- O on Al/Pt/Al(111) (ε = +2%): r²SCAN (our DFT code, free layers: 2, k points: 12, layers: 4, spin orbit: False) differential adsorption energy of oxygen on going from 1/2 to 1 monolayer -5.74 eV
- C dopant in a void of the amorphous Ti0.33Si0.67 contact layer on Si (sample 4, site 1, no neighboring atoms): r²SCAN (VASP, relaxed, k points: 4) segregation energy ΔE_seg vs. bulk -0.18 eV, change in electron Schottky barrier height 0.001 eV, volume expansion caused by the dopant 3.53 Å^3
- Sb for Si in the film (site 3, with 7 Ti and 2 Si as neighbours) at a contact of amorphous Ti0.50(Si,Ge)0.50 on Si0.5Ge0.5, sample 2: HSE06 + spin-orbit coupling segregation energy ΔE_seg vs. bulk -0.82 eV, change in electron Schottky barrier height 0.025 eV
- a (10-11) grain boundary in Ru with O in hole 1 and O for its roomy atom: DFT (r2SCAN) excess volume per unit area 1.47 angstrom, grain boundary specific resistivity 1.292 fΩ m²
- substitutional Ga on Si site 3 (2 Ti and 4 Si neighbors) in layer 2 of the a-Ti0.50Si0.50/Si interface (sample 14): DFT (r2SCAN) volume expansion caused by the dopant 0.877 Å^3, residual energy following removal of the dopant impurity 0.00045 eV, unsigned residual change in volume following dopant removal 0.21 Å^3
- a Σ11(113) grain boundary in Rh with S for its roomy atom: PET-MAD (a learned potential) energy of segregation per defect -1.07 eV, excess volume per unit area 1.19 angstrom
- B for Ge in the film (site 24, with 7 Ti as neighbours) at a contact of amorphous Ti0.50(Si,Ge)0.50 on Si0.5Ge0.5, wide sample 6: HSE06 + spin-orbit coupling segregation energy ΔE_seg vs. bulk 0.27 eV, change in electron Schottky barrier height -0.074 eV
- reaction in which SiH(SiH3) inserts into the bond between H3Si and PH2: CCSD(T) (Psi4, basis: cc-pV(T+d)Z) ΔE‡_ins -21.90 kJ mol⁻¹